glassy Co55B22Al18Sc5; DFT (r2SCAN) (remark: a learned potential made the glass); c_v (harmonic, 500 K) 0.555 kJ/(kg K); c_v (harmonic, 600 K) 0.566 kJ/(kg K)
Ge27.27Sb18.18Te54.55 glass; r²SCAN+rVV10 (remark: a learned potential made the glass); c_v (harmonic, 100 K) 0.181 kJ/(kg K); c_v (harmonic, 150 K) 0.202 kJ/(kg K); c_v (harmonic, 200 K) 0.211 kJ/(kg K); c_v (harmonic, 250 K) 0.215 kJ/(kg K); c_v (harmonic, 300 K) 0.218 kJ/(kg K); c_v (harmonic, 400 K) 0.220 kJ/(kg K)
94HfO2-6MgO glass (mol%); r²SCAN+rVV10 (remark: a learned potential made the glass); c_v (harmonic, 100 K) 0.116 kJ/(kg K); c_v (harmonic, 150 K) 0.173 kJ/(kg K); c_v (harmonic, 200 K) 0.218 kJ/(kg K); c_v (harmonic, 250 K) 0.252 kJ/(kg K); c_v (harmonic, 300 K) 0.277 kJ/(kg K); c_v (harmonic, 400 K) 0.309 kJ/(kg K)
50.4Al2O3-24.1SiO2-18BaO-7.5SrO glass (mol%); r²SCAN+rVV10 (remark: a learned potential made the glass); c_v (harmonic, 500 K) 0.773 kJ/(kg K); c_v (harmonic, 600 K) 0.813 kJ/(kg K)
63.9Al2O3-27.9SiO2-8.2SrO glass (mol%); r²SCAN+rVV10 (remark: a learned potential made the glass); c_v (harmonic, 100 K) 0.231 kJ/(kg K); c_v (harmonic, 150 K) 0.391 kJ/(kg K); c_v (harmonic, 200 K) 0.530 kJ/(kg K); c_v (harmonic, 250 K) 0.646 kJ/(kg K); c_v (harmonic, 300 K) 0.739 kJ/(kg K); c_v (harmonic, 400 K) 0.870 kJ/(kg K)
Si0.73Al0.27O1.333N0.354 glass; r²SCAN+rVV10 (remark: a learned potential made the glass); c_v (harmonic, 100 K) 0.233 kJ/(kg K); c_v (harmonic, 150 K) 0.389 kJ/(kg K); c_v (harmonic, 200 K) 0.525 kJ/(kg K); c_v (harmonic, 250 K) 0.640 kJ/(kg K); c_v (harmonic, 300 K) 0.737 kJ/(kg K); c_v (harmonic, 400 K) 0.881 kJ/(kg K)
40.8Nb2O5-59.2SiO2 glass (mol%); r²SCAN+rVV10 (remark: a learned potential made the glass; the cells have voids); c_v (harmonic, 500 K) 0.674 kJ/(kg K); c_v (harmonic, 600 K) 0.706 kJ/(kg K)
Ge42S35Se23 glass; r²SCAN+rVV10 (remark: a learned potential made the glass); c_v (harmonic, 500 K) 0.404 kJ/(kg K); c_v (harmonic, 600 K) 0.407 kJ/(kg K)
81.7ZrO2-18.3Y2O3 glass (mol%); r²SCAN+rVV10 (remark: a learned potential made the glass); c_v (harmonic, 500 K) 0.533 kJ/(kg K); c_v (harmonic, 600 K) 0.550 kJ/(kg K)
amorphous Ge32S38Te30; r²SCAN+rVV10 (remark: a learned potential made the glass); c_v (harmonic, 500 K) 0.328 kJ/(kg K); c_v (harmonic, 600 K) 0.331 kJ/(kg K)
35.4In2O3-22Ga2O3-42.5GeO2 glass (mol%); r²SCAN+rVV10 (remark: a learned potential made the glass); c_v (harmonic, 500 K) 0.499 kJ/(kg K); c_v (harmonic, 600 K) 0.516 kJ/(kg K)
amorphous Ni50W24Ta14B12; DFT (r2SCAN) (remark: a learned potential made the glass); c_v (harmonic, 500 K) 0.239 kJ/(kg K); c_v (harmonic, 600 K) 0.242 kJ/(kg K)
amorphous Fe68Ta16P9Cu7; DFT (r2SCAN) (remark: a learned potential made the glass; some cells are partly ordered); c_v (harmonic, 100 K) 0.192 kJ/(kg K); c_v (harmonic, 150 K) 0.252 kJ/(kg K); c_v (harmonic, 200 K) 0.283 kJ/(kg K); c_v (harmonic, 250 K) 0.300 kJ/(kg K); c_v (harmonic, 300 K) 0.310 kJ/(kg K); c_v (harmonic, 400 K) 0.321 kJ/(kg K)
glassy Fe66B24Si10; DFT (r2SCAN) (remark: a learned potential made the glass); c_v (harmonic, 100 K) 0.227 kJ/(kg K); c_v (harmonic, 150 K) 0.340 kJ/(kg K); c_v (harmonic, 200 K) 0.413 kJ/(kg K); c_v (harmonic, 250 K) 0.460 kJ/(kg K); c_v (harmonic, 300 K) 0.492 kJ/(kg K); c_v (harmonic, 400 K) 0.529 kJ/(kg K)
51SiO2-49MgO glass (mol%); r²SCAN+rVV10 (remark: a learned potential made the glass); c_v (harmonic, 500 K) 1.02 kJ/(kg K); c_v (harmonic, 600 K) 1.08 kJ/(kg K)
amorphous Al72Ta28 oxide; r²SCAN+rVV10 (remark: a learned potential made the glass); c_v (harmonic, 100 K) 0.165 kJ/(kg K); c_v (harmonic, 150 K) 0.265 kJ/(kg K); c_v (harmonic, 200 K) 0.351 kJ/(kg K); c_v (harmonic, 250 K) 0.420 kJ/(kg K); c_v (harmonic, 300 K) 0.475 kJ/(kg K); c_v (harmonic, 400 K) 0.550 kJ/(kg K)
amorphous Si91B9 at 2.336 g/cm³; r²SCAN+rVV10 (remark: a learned potential made the glass); c_v (harmonic, 100 K) 0.299 kJ/(kg K); c_v (harmonic, 150 K) 0.472 kJ/(kg K); c_v (harmonic, 200 K) 0.600 kJ/(kg K); c_v (harmonic, 250 K) 0.688 kJ/(kg K); c_v (harmonic, 300 K) 0.748 kJ/(kg K); c_v (harmonic, 400 K) 0.821 kJ/(kg K)
Ge44Sb24Se32 glass; r²SCAN+rVV10 (remark: a learned potential made the glass); c_v (harmonic, 500 K) 0.284 kJ/(kg K); c_v (harmonic, 600 K) 0.285 kJ/(kg K)
Si7C53H40 glass (1.927 g/cc); r²SCAN+rVV10 (remark: a learned potential made the glass); c_v (harmonic, 100 K) 0.254 kJ/(kg K); c_v (harmonic, 150 K) 0.442 kJ/(kg K); c_v (harmonic, 200 K) 0.626 kJ/(kg K); c_v (harmonic, 250 K) 0.805 kJ/(kg K); c_v (harmonic, 300 K) 0.978 kJ/(kg K); c_v (harmonic, 400 K) 1.29 kJ/(kg K)
70.8ZnO-12.4Al2O3-11.2WO3-5.6MgO glass (mol%); r²SCAN+rVV10 (remark: a learned potential made the glass); c_v (harmonic, 100 K) 0.217 kJ/(kg K); c_v (harmonic, 150 K) 0.314 kJ/(kg K); c_v (harmonic, 200 K) 0.391 kJ/(kg K); c_v (harmonic, 250 K) 0.449 kJ/(kg K); c_v (harmonic, 300 K) 0.492 kJ/(kg K); c_v (harmonic, 400 K) 0.549 kJ/(kg K)
62.5SiO2-25Al2O3-12.5GeO2 glass (mol%); r²SCAN+rVV10 (remark: a learned potential made the glass); c_v (harmonic, 500 K) 0.924 kJ/(kg K); c_v (harmonic, 600 K) 0.980 kJ/(kg K)
85.1SiO2-8B2O3-6.9Al2O3 glass (mol%); r²SCAN+rVV10 (remark: a learned potential made the glass); c_v (harmonic, 100 K) 0.265 kJ/(kg K); c_v (harmonic, 150 K) 0.419 kJ/(kg K); c_v (harmonic, 200 K) 0.549 kJ/(kg K); c_v (harmonic, 250 K) 0.660 kJ/(kg K); c_v (harmonic, 300 K) 0.754 kJ/(kg K); c_v (harmonic, 400 K) 0.899 kJ/(kg K)
glassy Ta76Co13W11; DFT (r2SCAN) (remark: a learned potential made the glass); c_v (harmonic, 500 K) 0.149 kJ/(kg K); c_v (harmonic, 600 K) 0.150 kJ/(kg K)
Al0.71La0.15Ba0.14O0.838N0.394 glass; r²SCAN+rVV10 (remark: a learned potential made the glass); c_v (harmonic, 500 K) 0.612 kJ/(kg K); c_v (harmonic, 600 K) 0.639 kJ/(kg K)
61.1ZnO-19.8In2O3-19.2MgO glass (mol%); r²SCAN+rVV10 (remark: a learned potential made the glass); c_v (harmonic, 500 K) 0.527 kJ/(kg K); c_v (harmonic, 600 K) 0.541 kJ/(kg K)
amorphous Si64Sr29Al7 oxide; r²SCAN+rVV10 (remark: a learned potential made the glass); c_v (harmonic, 100 K) 0.253 kJ/(kg K); c_v (harmonic, 150 K) 0.370 kJ/(kg K); c_v (harmonic, 200 K) 0.464 kJ/(kg K); c_v (harmonic, 250 K) 0.541 kJ/(kg K); c_v (harmonic, 300 K) 0.604 kJ/(kg K); c_v (harmonic, 400 K) 0.697 kJ/(kg K)
amorphous Cu74Ti26; DFT (r2SCAN) (remark: a learned potential made the glass; some cells are partly ordered); c_v (harmonic, 500 K) 0.410 kJ/(kg K); c_v (harmonic, 600 K) 0.413 kJ/(kg K)
amorphous Si67B19Al8Ca6 oxynitride with 55% N; r²SCAN+rVV10 (remark: a learned potential made the glass); c_v (harmonic, 500 K) 0.995 kJ/(kg K); c_v (harmonic, 600 K) 1.07 kJ/(kg K)
amorphous Ta83Bi17 oxide; r²SCAN+rVV10 (remark: a learned potential made the glass); c_v (harmonic, 500 K) 0.330 kJ/(kg K); c_v (harmonic, 600 K) 0.342 kJ/(kg K)
amorphous Ge31As12Te47Se10; r²SCAN+rVV10 (remark: a learned potential made the glass); c_v (harmonic, 100 K) 0.189 kJ/(kg K); c_v (harmonic, 150 K) 0.218 kJ/(kg K); c_v (harmonic, 200 K) 0.231 kJ/(kg K); c_v (harmonic, 250 K) 0.238 kJ/(kg K); c_v (harmonic, 300 K) 0.242 kJ/(kg K); c_v (harmonic, 400 K) 0.246 kJ/(kg K)
amorphous Co77P23; DFT (r2SCAN) (remark: a learned potential made the glass); c_v (harmonic, 100 K) 0.235 kJ/(kg K); c_v (harmonic, 150 K) 0.326 kJ/(kg K); c_v (harmonic, 200 K) 0.377 kJ/(kg K); c_v (harmonic, 250 K) 0.407 kJ/(kg K); c_v (harmonic, 300 K) 0.426 kJ/(kg K); c_v (harmonic, 400 K) 0.446 kJ/(kg K)
73.4ZrO2-26.6Al2O3 glass (mol%); r²SCAN+rVV10 (remark: a learned potential made the glass); c_v (harmonic, 100 K) 0.186 kJ/(kg K); c_v (harmonic, 150 K) 0.306 kJ/(kg K); c_v (harmonic, 200 K) 0.404 kJ/(kg K); c_v (harmonic, 250 K) 0.479 kJ/(kg K); c_v (harmonic, 300 K) 0.536 kJ/(kg K); c_v (harmonic, 400 K) 0.610 kJ/(kg K)